Simulation summary

formula	system	theory	remark	result
outward diffusive transport of C at the mixed Al–Co termination of CoAl(110)	1.5 C atoms/nm², from its most stable site up to 2.15 Å deep to that on the surface	BEEF-vdW on rescaled rev-vdW-DF2 geometries	not checked against measurements	overall barrier (without zero-point energy) 0.54 eV
gas-phase ion-pair dissociation e⁻ + SnF(OH)2 → Sn(OH)2⁺ + F⁻ + e⁻	-	B2GP-PLYP-D3(BJ)//ωB97X-D3(BJ)	not checked against measurements	thermochemical threshold energy at 0 K 8.93 eV